DFT results

When MnFeCo2Pd4 (#25) is calculated with PBEsol, the density is 10.35 g/cm³, the mean distance to the nearest neighbour is 2.554 Å, the lattice constant a is 3.732 Å, the lattice constant b is 3.799 Å, the lattice constant c is 7.402 Å and the mean distance from the Pd site to its 12 nearest neighbours is 2.669 Å.

We ran PET-OMAD-S (machine-learned potential) on PbZn4S2Te3 (#8) and found that its formation energy is -0.44 eV/atom.

We ran MACE-MPA-0 (machine-learned potential) on Nb2HfO6 (#15) and found that its formation energy is -2.87 eV/atom.

We ran SG4 on BaLa2SnO6 (#148) and found that its elastic constant C13 is 36.24 GPa, its elastic constant C33 is 125.3 GPa, its elastic constant C44 is 30.91 GPa, its Poisson's ratio (Hill average) is 0.305, its longitudinal speed of sound in a polycrystal is 4.742 km/s and its transverse speed of sound in a polycrystal is 2.511 km/s.

When C4H12F4O2S2Pb2 (#2) (at 4.5 GPa) is calculated with r2SCAN+rVV10, the calculated band gap is 4.16 eV.

We ran PET-OMat-S (machine-learned potential) on Ni3GeSi2 (#25) (remark: doubtful) and found that its shear modulus (Hill average) is 47.79 GPa, its Young's modulus (Hill average) is 130.3 GPa, its Poisson's ratio (Hill average) is 0.364, its longitudinal speed of sound in a polycrystal is 5.662 km/s, its transverse speed of sound in a polycrystal is 2.621 km/s and its elastic Debye temperature is 382.6 K.

When Ta3Si (I-4) is calculated with HSE06, the density of states within about 0.4 eV of the Fermi level is 0.459 states/eV per atom.

When Sc6TeO12 (#148) is calculated with r2SCAN (remark: doubtful: two programs disagree under PBEsol), the extinction coefficient at 193 nm is 0.996.